compound, system, theory, remark, areal density of contacts between scandium in the film and vanadium in the electrode [per nm²], length of the shortest contact between scandium in the film and vanadium in the electrode [angstrom], average Sc(film)–V(electrode) contact distance [angstrom], areal density of contacts between aluminum in the film and vanadium in the electrode [per nm²], length of the shortest contact between aluminum in the film and vanadium in the electrode [angstrom], average Al(film)–V(electrode) contact distance [angstrom]
a shorted capacitor of wurtzite Al0.86Sc0.14N (0001) between N-ended VN(111) electrodes, "8 cation planes thick, ordered alloy with zigzag chains of the rarer cation, rock-salt VN strained to fit the film, abrupt single-domain model, at the interface that the polarization points toward", r2SCAN+rVV10, not checked against measurements; an electrode reconstructed, 4.9, 2.85, 3.47, 4.9, 2.99, 3.01